First-principles data

formula	symmetry	system	method	remark	result	measured
Sr4RhAg	No. 15	(001) facet, 11.5 Å thick	DFT (r2SCAN)	-	surface energy σ 0.5 J m⁻²	-
HfTi2GeO8	Immm	P substituting for O (next to 1 Hf and 2 Ti), 1 in 32	DFT (PBEsol)	doubtful: two programs disagree under PBEsol	substitutional energy 7.3 eV	-
Ag4Zn5	-	(100) film, about 8 Å thick ({110} on the underlying cubic axes), with Cu for the outermost Ag	hybrid DFT (HSE06)	-	calculated band-gap energy 0.0 eV	-
Li2CdSb	No. 225	-	DFT (r2SCAN)	-	DOS within ~0.2 eV of E_F 0.261 states/eV per atom	-
HfZr2Pt2NiAl3	No. 38	-	DFT (r2SCAN)	-	lattice parameter along the a axis 3.548 Å; lattice constant b 12.20 Å; c lattice constant 7.070 Å; density ρ 9.670 g/cm^3; average nearest-neighbor distance 2.631 Å; mean nearest-neighbour (NN) distance of platinum for a coordination number of 9 2.773 Å	-
GeO2	C2/m	(001) surface, 19.6 Å film	SOGGA	-	ionization energy 8.2 eV	-
wolframite-type gallium tantalate	-	(001) facet, 5.0 Å thick	hybrid DFT (HSE06)	-	ionization energy 8.1 eV	-
TiMnIrSn	F-43m	(110) surface, 4.4 Å film	DFT (r2SCAN)	doubtful	net magnetization 0.8 μB/atom	-
Ta4V2Si5	No. 15	As_{Si} center (next to 3 Si, 5 Ta and 2 V), 1 out of 20	DFT (PBEsol)	-	substitutional energy 0.6 eV	-
TiTaNiAu	No. 99	-	SOGGA11	-	DOS within ~0.4 eV of E_F 0.544 states/eV per atom	-
Sc2Zr2Se5S	Pm	-	hybrid DFT (HSE06)	-	DOS within ~0.4 eV of E_F 0.224 states/eV per atom; mixing energy relative to ScZrSe3 and ScZrS3 in the P-6c2 structure 2.828 meV per atom	-
tantalum pentoxide	No. 65	Ru_{Ta} center, 1 out of 8	hybrid DFT (HSE06)	-	calculated maximum gap around the Fermi energy 2.062 eV; calculated occupied-unoccupied gap 2.062 eV; total magnetization of the cell 3 μ_B	Ta2O5 (phase not stated): band gap = 4.0 eV (n-type)